Calculated properties

* β-Si3N4 (space group P63/m), Ti on Si's site next to interstitial H, net spin 1 μB at charge -2 and 0 μB at charge -3, in a metastable form at charge -2: r²SCAN (remark: the pair isn't bound at some charges; such values missed their lab check) relaxation energy (charge -2, from the geometry of charge -3) 1.33 eV, Huang Rhys factor (charge -2, from the geometry of charge -3) 26, effective phonon energy (charge -2, along the -2/-3 configuration coordinate) 45 meV, relaxation energy (charge -3, from the geometry of charge -2) 1.09 eV, Huang Rhys factor (charge -3, from the geometry of charge -2) 21, effective phonon energy (charge -3, along the -2/-3 configuration coordinate) 46 meV